V_O with added N near the a-Al2O3/a-InGaZn4O7 interface, 0.2 Å into the a-InGaZn4O7 from interface 2 by HSE06 (remark: one site in one model; the glass itself may hold the carrier; this method missed its lab check) => +2/0 CTL referenced to the VBM of amorphous InGaZn4O7 1.79 eV
V_O with added H near the a-HfO2/a-InGaZn4O7 interface, 0.9 Å into the a-InGaZn4O7 from interface 2 by TASK (remark: one site in one model; one charge is only metastable; the glass itself may hold the carrier; the passivant doesn't stay bonded at the defect; a nearby site is lower; a lower state of another sort isn't counted; includes a wider rearrangement of the stack; its depth differs with its charge; the same calculation in HSE06 missed its lab check) => +3/+2 CTL referenced to the VBM of amorphous InGaZn4O7 -0.84 eV